formula	space group	system	theory	remark	substitution energy [eV]
Sc2Ag3	I4/mmm	Cu substituting for Ag (next to 9 Ag and 5 Sc), 1 in 15	optB88-vdW	doubtful: it includes the strain energy of another functional's geometry	0.16
Pb<sub>4</sub>Sn<sub>3</sub>Se<sub>2</sub>Te<sub>5</sub>	Cm, #8	substitutional In impurity at the Pb site (site 4 of 4), substitution level 1/12	DFT-LDA	-	0.34
FeAl<sub>6</sub>	Cmcm, #63	substitutional Si impurity at the Al site (site 1 of 3), substitution level 1/24	DFT-LDA	doubtful: it includes the strain energy of another functional's geometry	0.25
CuF<sub>3</sub>	R-3c, #167	substitutional Cd impurity at the Cu site, substitution level 1/8	PET-MAD-S 1.6 (machine-learned potential)	-	-1.33